Q: What does r2SCAN give for orthorhombic BeGe2O5 in Pnnm?
A: The bulk elastic modulus is 174 GPa.

Q: What does r2SCAN give for hexagonal Zr3B4S in P63/mmc?
A: The modulus of rigidity is 182 GPa and the tensile modulus is 424 GPa.

Task: estimate the HSE06 result for hexagonal Nb3BiS6 in P6322 (remark: without spin-orbit coupling).
Answer: theoretical band-gap energy 0.29 eV

Task: estimate the r2SCAN+U result for CuMoO2 in R-3m.
Answer: D_calc 6.10 g cm⁻³ and energy relative to competing phases 113 meV/atom

Q: What does r2SCAN+U give for orthorhombic WFeBiO6 in Pna21?
A: The highest magnetic moment on any atom is 3.97 Bohr magnetons, the volume magnetization μ0M is 0.00 T and the energy gain of the FM state over the most stable alternative spin configuration is -13.1 meV per magnetic atom.

Task: estimate the optB88-vdW result for orthorhombic AlSbTeS2 in Cmc21.
Answer: D_calc 4.19 g cm⁻³ and energy relative to competing phases 144 meV/atom

Task: estimate the r2SCAN+rVV10 result for a (110) slab of tetragonal PbCaSr2Se4 in P4/mmm.
Answer: surface energy γ 0.67 J/m^2

Task: estimate the r2SCAN+rVV10, for the best-conducting or the mean polarisation result for trigonal Sc3Sb2S in P-3m1 (remark: above a zero of ε1 at 1.05 eV that is too damped to count).
Answer: energy of the lowest-lying plasmon mode for the most conducting or the mean polarization 16.97 eV

Task: estimate the r2SCAN+rVV10 result for the (10-10) surface of RuIr2 in P63/mmc.
Answer: surface energy γ 3.26 J/m^2

Task: estimate the HSE06 result for tetragonal NbSiO4 in I41/amd.
Answer: volume per atom 10.6 A^3/atom

Task: estimate the Boltzmann equation in r2SCAN result for La3PrSn4O14 in R-3m (temperature: 300).
Answer: directionally averaged lattice thermal conductivity κL at room temperature from the r2SCAN phonon BTE 5.80 W/m·K, lowest directional κL at room temperature (r2SCAN) 5.40 W/m·K, ratio of largest to smallest principal lattice thermal conductivity at room temperature from the phonon Boltzmann equation at the r²SCAN level 1.22, mean phonon Γ/ω at room temperature (r2SCAN BTE) 2.40 % and wave-like tunneling fraction of the lattice thermal conductivity at room temperature from the Boltzmann transport equation with r2SCAN 8.00 %

Task: estimate the r2SCAN result for a (010) slab of orthorhombic CoReTb in Cmcm.
Answer: surface energy γ 1.91 J/m^2

Q: What does HSE06 give for trigonal Hf2CS2 in P-3m1?
A: The theoretical band-gap energy is 0.00 eV.

Task: estimate the Boltzmann equation in r2SCAN+U result for monoclinic V2O5 in C2/m (temperature: 100).
Answer: average phonon linewidth-to-frequency ratio at 100 K from the Boltzmann transport equation with r2SCAN+U 2.67 % and relative contribution of phonon coherences to the lattice thermal conductivity at 100 K (BTE, r2SCAN+U) 4.21 %

Q: What does r2SCAN give for rhombohedral Mn7Ba9O21 in R-3c?
A: The volume per atom is 14.6 A^3/atom.

Q: What does r2SCAN give for rhombohedral Al2O3 in R-3?
A: The bulk elastic modulus is 236 GPa.
Experiment gives Al2O3 (phase not stated) a bulk modulus of 254 GPa (approximate).

Q: What does r2SCAN+rVV10 give for BaCaCdSb2 in Cmc21?
A: The volume per atom is 32.8 A^3/atom.

Q: What does phonons alone in r2SCAN, at 300 K give for Pt4HgZn3 in P4/mmm?
A: The electron MFP at room temperature from r²SCAN is 29.6 nm.

Task: estimate the r2SCAN result for a (10-10) slab of rhombohedral OsReTaTi in R-3m.
Answer: E_vac − EF 4.02 eV

Q: What does r2SCAN+rVV10 give for KBa3Hf2Nb2O12 in R-3m?
A: The D_calc is 7.12 g cm⁻³, the energy relative to competing phases is 14 meV/atom, the cohesive energy is 6.81 eV per atom and the DOS at EF is 0.11 per eV per atom.

Task: estimate the Meep, on r2SCAN+rVV10 result for triclinic In6HgTe4 in P-1.
Answer: photomask dense-line image contrast 93.2 % and mask's best-focus shift between two pitches 15.9 nm

Task: estimate the Boltzmann equation in r2SCAN result for trigonal MnLaAsO6 in P312 (temperature: 300) (remark: without scattering by spins).
Answer: directionally averaged lattice thermal conductivity κL at room temperature from the r2SCAN phonon BTE 9.79 W/m·K, lowest directional κL at room temperature (r2SCAN, phonon BTE) 7.64 W/m·K and ratio of largest to smallest principal lattice thermal conductivity at room temperature from the phonon Boltzmann equation at the r²SCAN level 1.42

Task: estimate the r2SCAN+rVV10 result for monoclinic SnGeS2 in P21/c (temperature: 300).
Answer: maximum directional lattice thermal conductivity at room temperature from the Boltzmann transport equation with r2SCAN 3.37 W/m·K, isotope-pure κph at room temperature, averaged over directions (BTE, r2SCAN) 2.15 W/m·K, four-phonon scattering rate of heat-carrying phonons normalized to their total rate at room temperature (Boltzmann equation, r2SCAN functional) 7.9 %, Λ at κ_cum/κL = 0.5 (r2SCAN phonon BTE, 300 K) 23.7 nm, κL along a at room temperature (BTE, r2SCAN) 2.46 W/m·K and b-axis lattice thermal conductivity at room temperature from the Boltzmann transport equation with r2SCAN 1.18 W/m·K

Task: estimate the Boltzmann equation in the hybrid HSE06 result for LiVS2 in P63/mmc (temperature: 300) (remark: without scattering by spins).
Answer: direction-averaged lattice thermal conductivity κ_lat at room temperature from the HSE06 phonon BTE 9.01 W/m·K, smallest eigenvalue of κ_lat (HSE06, phonon BTE, T = 300 K) 2.56 W/m·K and highest-to-lowest directional ratio of lattice thermal conductivity κl at room temperature obtained by solving the BTE with HSE06 4.78